1. rhombohedral Ga4PAsSb2 (R3m), P = 4.5 GPa: DFT (r2SCAN) near-Fermi-level density of states (DOS, window half-width ≈ 0.2 eV) 0.016 states/eV per atom
2. tetragonal Pd5SnSe2 (I4/mmm): rev-vdW-DF2 near-Fermi-level density of states (DOS, window half-width ≈ 0.2 eV) 0.410 states/eV per atom
3. orthorhombic NbSbS (Immm): DFT (r2SCAN) near-Fermi-level density of states (DOS, window half-width ≈ 0.2 eV) 0.746 states/eV per atom
4. cubic HfPtNiZn (F-43m), (111) plane strained biaxially by +2%: MS-B86bl near-Fermi-level density of states (DOS, window half-width ≈ 0.2 eV) 0.556 states/eV per atom, average electron speed at the Fermi level 5.178 10⁵ m/s, strain energy 9.929 meV per atom, avg. in-plane stress (+ = tension) 5.196 GPa
5. cubic Co2Si (Fm-3m), (001) plane strained biaxially by +2%: hybrid DFT (HSE06) near-Fermi-level density of states (DOS, window half-width ≈ 0.2 eV) 0.514 states/eV per atom, spin polarization around the Fermi energy -67.70 %, highest spin moment of any atom 0.781 μB, strain energy 8.512 meV per atom, avg. in-plane stress (+ = tension) 5.663 GPa
6. rhombohedral AuInSe2 (R-3m): DFT-LDA near-Fermi-level density of states (DOS, window half-width ≈ 0.2 eV) 0.128 states/eV per atom
7. cubic Ni8N (Fm-3m): r²SCAN+SOC near-Fermi-level density of states (DOS, window half-width ≈ 0.2 eV) 1.176 states/eV per atom, highest spin moment of any atom 0.799 μB, maximum on-site orbital magnetic moment (absolute value) 0.066 μB
8. tetragonal Ta3Ru (P4/mmm): vdW-DF-cx near-Fermi-level density of states (DOS, window half-width ≈ 0.2 eV) 0.444 states/eV per atom, average electron speed at the Fermi level 5.498 10⁵ m/s
9. tetragonal PdAu2Zn (P4mm): hybrid DFT (HSE06) near-Fermi-level density of states (DOS, window half-width ≈ 0.2 eV) 0.232 states/eV per atom, average electron speed at the Fermi level 11.12 10⁵ m/s
10. trigonal TaNb2SiC4 (P3m1): rev-vdW-DF2 near-Fermi-level density of states (DOS, window half-width ≈ 0.2 eV) 0.486 states/eV per atom
11. cubic ScAgCuSi (F-43m), lattice fixed to that of ScAgCuAl: DFT (PBEsol) near-Fermi-level density of states (DOS, window half-width ≈ 0.2 eV) 0.327 states/eV per atom, average electron speed at the Fermi level 7.318 10⁵ m/s, direction-averaged Drude plasma frequency 5.449 eV, direction-averaged ρλ 12.68 10⁻¹⁶ Ω m²
12. orthorhombic Sc3AlC (Cmmm), lattice fixed to that of Sc3AlO: DFT (PBEsol) near-Fermi-level density of states (DOS, window half-width ≈ 0.2 eV) 0.632 states/eV per atom